WC gives Cu1 Na1 S1 (P4/nmm) (+1% isotropic strain within the (001) plane) a calculated Eg (direct) of 0.320 eV.
DFT (PBEsol) predicts that fluorite CdF2 (Fm-3m) (-3.6% biaxial strain in the (001) plane, other dimensions held) (remark: doubtful) has a strain energy per atom of 29.25 meV atom⁻¹.
DFT (PBE) predicts that Si3N4 (P31c) (on the lattice of Ge3N4) (remark: doubtful) has a mh* (harmonic average over directions) of 1.490 mₑ.
DFT (PBE) predicts that α-MnTe (P63/mmc) (spin-paired calculation) has a lattice constant a of 4.093 Å, a lattice constant c of 4.912 Å, a ρ of 8.508 g/cm3 and a mean distance to the closest neighbouring atom of 2.559 Å. Measurements on MnTe (NiAs type (B8), P63/mmc) find a = 4.13, c = 6.71 Å. Measurements on MnTe (hexagonal, P63/mmc) find a density of 6 g/cm³ (298 K).